LDA predicts that a neutral Al vacancy (site 1 of 2) in In2Al3P5 (Cm) (30-atom cell) (remark: doubtful: the moment doesn't fit the electron count, so bands are partly filled on this k-mesh) has a total spin moment m_s of the cell of 0.731 Bohr magnetons and a largest atomic spin magnetic moment of 0.179 Bohr magnetons.
PET-OMat-S (machine-learned potential) predicts that Al1 Ga1 N1 P1 (I2_12_12_1) has a heat of formation of -0.60 eV/atom.
PBEsol predicts that the (1 1 0) surface of c-boron phosphide (16.0 Å film) has an average nearest-neighbor distance ⟨d_NN⟩ of 1.937 Å, a separation of the film's two opposite outermost atomic planes of 14.65 Å and a closest atom–atom distance of 1.888 Å.
PBEsol predicts that indium at the aluminum position (In(Al)) (next to 6 Al and 6 Ti) in Al1 C1 Nb1 Ti1 (P-6m2) (under +0.5% of biaxial strain in the (0001) plane, 1 in 8) has a near-Fermi-level density of states (DOS, window half-width ≈ 0.4 eV) of 0.348 states/eV per atom.
PET-OMAD-S (machine-learned potential) predicts that HZO (HfZrO4) (I-4m2) has a V/N of 14.0 Å³ per atom.
revTPSS predicts that the neutral phosphorus vacancy (V(P)) (site 1 of 3) in Al4 As1 P3 (Pm) (32-atom cell) has a total spin moment m_s of the cell of 0.999 Bohr magnetons and a largest atomic spin magnetic moment of 0.084 Bohr magnetons.
LDA gives the (11-20) surface of Cd2 S1 Se1 (P3m1) (8.6 Å film) an E_vac − E_CBM of 4.52 eV.
PBE+D3(BJ) predicts that a neutral S vacancy (next to 3 In) in In3GaSe2S2 (P3m1) (32-atom cell) has a mean outward relaxation of the nearest neighbours around the defect of -0.239 Å and a maximum host-atom displacement Δr_max of 0.240 Å.